Simulation summary

BiCoS [P213] was studied in r²SCAN, where its energy of formation equals -0.2 eV per atom.
monoclinic Rh2Al8Si [C2/m] was studied in r²SCAN, where its energy of formation equals -0.4 eV per atom.
Within r²SCAN, triclinic Ru2Ga13 [P-1] is found to have an energy of formation of -0.1 eV per atom.
tetragonal LaMgIn2 [P4/mmm] was studied in r²SCAN, where its energy of formation equals -0.5 eV per atom.
Within r²SCAN, cubic Ra2ZnMoO6 [Fm-3m] is found to have an energy of formation of -2.5 eV per atom.
Within r²SCAN, tetragonal CrIrPd2 [P4/mmm] is found to have an energy of formation of 0.0 eV per atom.
Within r²SCAN+rVV10, monoclinic RbKPS4 [P2_1/m] is found to have an energy of formation of -0.9 eV per atom.
Within r²SCAN+rVV10, monoclinic K2Ba3I8 [C2/m] is found to have an energy of formation of -1.9 eV per atom.
Within r²SCAN+U, rhombohedral BaMn2V2O8 [R-3] is found to have an energy of formation of -2.6 eV per atom.
Within r²SCAN, CuTiS3 [Pnma] is found to have an energy of formation of -0.9 eV per atom.
Within r²SCAN, rhombohedral UCo5 [R-3m] is found to have an energy of formation of 0.0 eV per atom.
BaSc2O(BO3)2 [R32] was studied in r²SCAN, where its energy of formation equals -3.2 eV per atom.